Computed values

compound  symmetry  system  theory  remark  ω_max(Γ) [cm-1]
ordered In₀.₇₅Al₀.₂₅As₀.₂₅Sb₀.₇₅  P3m1  -  r2SCAN meta-GGA  without LO-TO splitting  312
NiAlPSe  R3m  -  DFT (PBEsol)  without LO-TO splitting  443
As₂S₃ (arsenic trisulfide)  Pnma  in the unit cell of Sb₂S₃  PET-OMat-S+D3(BJ) (machine-learned potential)  without LO-TO splitting  384
Ti₃N  Cmmm  -  HSEsol  without LO-TO splitting  727
ordered GaP₀.₂₅As₀.₂₅Sb₀.₅  Pmm2  [010] axis strained by +1.5%, remaining dimensions unchanged  r2SCAN meta-GGA  without LO-TO splitting  322
ordered Cd₀.₅Hg₀.₅Se₀.₂₅S₀.₅Te₀.₂₅  Pm  under uniaxial strain of -1% in the [010] direction  Stillinger-Weber (force field)  without LO-TO splitting  355
BaMnO₂  Cmcm  in the unit cell of BaCuO₂  r2SCAN meta-GGA  without LO-TO splitting  581
Sn₂SiC  P3m1  -  PET-OMat-S (machine-learned potential)  without LO-TO splitting  494
LuNbSe4  C2/c  -  SevenNet-l3i5 (machine-learned potential)  without LO-TO splitting  261
TaW₂Ti  Pm  -  PET-OMAD-S (machine-learned potential)  without LO-TO splitting  244
Zn2SiO4-III  Pnma  +4.5% shear strain between [001] and [010]  PET-OMat-S+D3(BJ) (machine-learned potential)  without LO-TO splitting  992
Fr₂CdH₄  I4/mmm  -  HISS  without LO-TO splitting  1114